- gaseous Cr(C2Me2)(CO)4⁻, doublet, anion of: (2-butyne)tetracarbonylchromium: ωB97X-D3(BJ) Cr Hirshfeld charge 0.20 e, Hirshfeld charge on the 2-butyne ligand -0.30 e, Hirshfeld q_min(CO ligand) -0.25 e, maximum Hirshfeld ligand charge q_max(CO) -0.20 e, net Hirshfeld spin population at the Cr site 0.63, Hirshfeld spin population on the 2-butyne ligand 0.1